DFT results

Calculations on the band of the O-H stretch of weakly hydrogen-bonded OH bonded to Si (the lower in wavenumber of 2 such; one mode per cell) at the reacting site before the step O-H* + Si(nPr)Cl3 → O-SiCl3* + C3H8 on α-cristobalite SiO<sub>2</sub>(101) with a single-silanol density of 4.9 nm⁻² (cell area 1.6 nm²) with rev-vdW-DF2 (remark: not checked against measurements) yield a per-cell infrared absorption intensity for light polarized normal to the surface of 17 km/mol.

Calculations on the band of the antisymmetric Si-C stretch of CH3 bonded to Si (mixed with the rock of CH3 bonded to Si; one mode per cell) at the reacting site after the step SiMe3* → SiMe2* + Me* (earlier: SiMe3(NMe2) dissociates at its bond to NMe2) on bare iridium (111) substrate (cell area 1.0 nm²) with PBEsol (remark: the product may have lower forms) yield a mean bond distance of the stretching bonds of 1.888 Å.

Calculations on the recoil ejection of N from the surface of (110)-oriented molybdenum with 14.3 × 10¹⁴ nitrogen atoms/cm² added to its bare surface (outermost N atom with 2 N-Mo bonds to the surface, recoil along the outward surface normal, 0.84 nm² cell, 0 K) with r²SCAN+rVV10 on r²SCAN geometries (remark: the same calculation in r2SCAN missed its lab check on differences between elements' cohesive energies) yield an energy cost of removing a neutral nitrogen atom with all atomic positions fixed of 6.91 eV.

With RPBE on rescaled r²SCAN geometries, we obtain for F trapped at a vacancy of Ta in TiTaN2 in I41/amd (F next to 6 N and 2 Ta and 1 Ti, one Ti atom moved from its own site to a site of Ta, including the vacancy's formation, F taken from HF with release of H2, removed Ta referred to the pure element) (remark: not checked against measurements; the real crystal is probably full of vacancies, unlike this ideal one) a solution energy without ZPE correction of 2.63 eV and an E<sub>sol</sub> incl. r2SCAN ZPE of 2.59 eV.

With ωB97X-D3(BJ), we obtain for the transition state of the gas-phase ligand exchange SiCl2(CH2CH3)2 + Zn(C2H5)2 → SiCl(CH2CH3)3 + Zn(C2H5)Cl (singlet path) a length of the breaking Si–Cl bond of 2.24 Å, a Mayer bond order for the Si-Cl bond being cleaved of 0.83, a length of the breaking Zn–C bond of 2.01 Å, a Mayer bond order for the Zn-C bond being cleaved of 0.78, a Si-C distance (forming bond) of 2.66 Å and a MBO of the forming Si–C bond of 0.27.

With B2GP-PLYP-D3(BJ)//ωB97X-D3(BJ), we obtain for the gas-phase dissociative electron attachment e⁻ + SbCl3(NMe3) → SbCl2(NMe3) + Cl⁻ (remark: not checked against measurements) a minimum energy thermochemically required for the reaction at 0 K of -0.04 eV.

With TASK on r²SCAN geometries, we obtain for InAlP<sub>2</sub> in the P-4m2 structure with 12.5% Si occupancy of the In sublattice (1.4×10²¹ cm⁻³) (periodically doped ordered alloy, neutral impurities, r2SCAN cell parameters from before doping, excluding SOC) (remark: not checked against measurements; the band is ill-defined at some k-points; the Fermi level is uncertain; the sampled k-points may miss some valleys) a height of the Fermi level above the conduction band bottom of 0.300 eV.

With PBEsol ΔSCF on r²SCAN geometries, we obtain for a complex of an O vacancy and a substitutional Ga impurity at the Mg site in periclase (MgO) (charge -1, atom: O with 5 Mg at 1.96 to 2.09 Å and 1 Ga at 2.49 Å, 2.5 Å from the defect) (remark: such values missed their lab check; less sure, as charge may have moved towards the hole) an O 1s BE shift vs. pristine crystal of -1.35 eV.

Calculations on a surface Si atom (bonded to 4 N; 0.2 Å below the adsorbate-free surface's top heavy atom) beside reacted SF6 (split into F2S (on N) and 4 × F (on Si)) on bare β-Si<sub>3</sub>N<sub>4</sub> (0001) surface (surface coverage 0.67 nm⁻²) with r²SCAN ΔSCF on r²SCAN+rVV10 geometries (remark: its lab check passed, but had no case like this; the surface is metastable, as it has a lower form; other products may be lower) yield a Si 2p3/2 core ionization energy (relative to the vacuum level of the surface with no adsorbate, calibrated using one experimental peak) of 107.03 eV, a silicon 2p3/2 core-electron binding energy shift (ΔCEBE) from the same level in the substrate of 0.22 eV, a Si 2p3/2 core-level shift excluding final-state screening, relative to the same line of the substrate of 0.03 eV and a final-state (screening) contribution to the Si 2p3/2 binding energy shift from the substrate line of 0.19 eV.

With r²SCAN+rVV10//rev-vdW-DF2, we obtain for the reaction MoO2Br2(g) + 9/2 N2H4(g) → MoN(s) + Br2(g) + 7 H2(g) + 4 N2(g) + 2 H2O(g) (remark: this method missed its lab check, putting depositions too far uphill) an electronic energy change of the reaction, ΔE of 0.06 eV, a Gibbs free energy change at 200 °C for gaseous reactants and products each at 1 bar of -6.75 eV, a Gibbs free energy change at 300 °C for gaseous reactants and products each at 1 bar of -7.78 eV and a Gibbs free energy change at 400 °C for gaseous reactants and products each at 1 bar of -8.85 eV.

With HSE06 on r²SCAN geometries, we obtain for an In atom (bonded to 5 O; to 6 O without the defect; 3.50 Å from the defect) at interstitial H (charge -1; as H on metal; nearest metals In at 1.8 Å, In at 1.9 Å, In at 2.8 Å, Ga at 3.1 Å and In at 3.5 Å) in amorphous phase of In-Ga-Zn-O with 5:1:6 cation stoichiometry (remark: such values missed their lab check, which had only other elements; a learned potential made the glass; usually not the lowest form at this charge; includes a lasting rearrangement of the glass) a ¹¹⁵In nuclear quadrupole coupling constant (C_Q) of 206 MHz.

With rev-vdW-DF2, we obtain for SiH3SiHSiH3 adsorbed on Co/Si-terminated CoSi(100) precovered with 1.9 (Cp) per nm² (1.56 nm² cell) (remark: this method missed its lab check on clean surfaces) a ΔE<sub>form</sub> (ref. SiH<sub>4</sub>(g) and H<sub>2</sub>(g)) of -3.19 eV.